Task: estimate the PET-OMat-S (machine-learned potential) result for In₂B₂Al₃As₇ [R3m, no. 160].
Answer: Hill-averaged shear modulus G_H 34.43 GPa, Hill Young's modulus E_H 88.07 GPa, elastic modulus C11 104.1 GPa, elastic modulus C12 42.44 GPa, elastic modulus C13 39.92 GPa and elastic modulus C33 152.8 GPa

Task: estimate the MACE-MPA-0 (machine-learned potential) result for cubic Laves phase NpOs₂.
Answer: Hill-averaged shear modulus G_H 44.21 GPa, Hill Young's modulus E_H 125.5 GPa, Poisson's ratio (Hill) 0.419, isotropic aggregate V_P 4.050 km/s, isotropic aggregate V_S 1.515 km/s and Debye temperature Θ_D from the average sound velocity 196.3 K

Q: What does PET-OMat-S (machine-learned potential) give for Mo₃Pt₂NiSi₃ [P3m1, no. 156]?
A: The Hill-averaged shear modulus G_H is 13.95 GPa, the Hill Young's modulus E_H is 40.72 GPa, the elastic modulus C11 is 177.2 GPa, the elastic modulus C12 is 167.3 GPa, the elastic modulus C13 is 145.3 GPa and the elastic modulus C33 is 232.4 GPa.

Q: What does SevenNet-l3i5 (machine-learned potential) give for In₂Ti₂O₇ [C2/m, no. 12]?
A: The Hill-averaged shear modulus G_H is 39.46 GPa, the Hill Young's modulus E_H is 106.8 GPa, the Poisson's ratio (Hill) is 0.353, the isotropic aggregate V_P is 6.109 km/s, the isotropic aggregate V_S is 2.913 km/s and the Debye temperature Θ_D from the average sound velocity is 402.8 K.

Q: What does DFT-PBEsol give for Sr₂BiI [P4/mmm, no. 123]?
A: The Hill-averaged shear modulus G_H is 15.47 GPa, the Hill Young's modulus E_H is 39.18 GPa, the elastic modulus C11 is 41.83 GPa, the elastic modulus C12 is 28.27 GPa, the elastic modulus C13 is 6.28 GPa and the elastic modulus C33 is 89.38 GPa.

Q: What does MACE-MPA-0 (machine-learned potential) give for SnPd₂Te₃Se₃ [P3m1, no. 156]?
A: The Hill-averaged shear modulus G_H is 13.85 GPa, the Hill Young's modulus E_H is 36.06 GPa, the elastic modulus C11 is 81.25 GPa, the elastic modulus C12 is 34.39 GPa, the elastic modulus C13 is 19.81 GPa and the elastic modulus C33 is 23.92 GPa.

Task: estimate the MEAM (force field) result for Pd₃Cu₇ [C2/m, no. 12].
Answer: Hill-averaged shear modulus G_H 51.55 GPa, Hill Young's modulus E_H 139.8 GPa, Poisson's ratio (Hill) 0.356, isotropic aggregate V_P 4.701 km/s, isotropic aggregate V_S 2.223 km/s and Debye temperature Θ_D from the average sound velocity 323.8 K

Q: What does MACE-MPA-0 (machine-learned potential) give for Re6IrCo [P4/mmm]?
A: The Hill-averaged shear modulus G_H is 182.2 GPa, the Hill Young's modulus E_H is 464.7 GPa, the elastic modulus C11 is 607.2 GPa, the elastic modulus C12 is 192.3 GPa, the elastic modulus C13 is 240.9 GPa and the elastic modulus C33 is 536.8 GPa.